{"formula": "Cu2Ga4Te7", "sg": "C2", "xc": "r2SCAN+rVV10", "formation energy [eV atom⁻¹]": -0.35}